Computed values

We ran rev-vdW-DF2 on Cs2Ta3I5Br4 [C2/m] (remark: the crystal is unstable) and found that its iodine loss energy referenced to the elemental solid is 0.61 eV per I atom.